First-principles data

With r²SCAN, we obtain for Ga2ZnMn (No. 123) a volume of 14.7 Å³/atom.